Within HSE, VFeMo6B8 [Cm] (remark: doubtful: it includes the strain energy of another functional's geometry) is found to have an energy of mixing from VMo3B4 and FeMo3B4 in the Pm structure of -3.676 meV/atom.
A P_S center in a sheet of NbS2H (1-in-18 replacement) was studied in r²SCAN, where its substitution energy equals 2.54 eV.